At the HSE06 at r²SCAN's lattice level, the fluorine–silicon complex (F_O–Si_Ge) in rutile germanium oxide (P4₂/mnm, No. 136) (q = +1, C2v) shows a bond length Si-O (the shortest at the defect) of 1.702 Å and a mean distance from F to 2 Ge neighbours (for the defect's F) of 2.012 Å.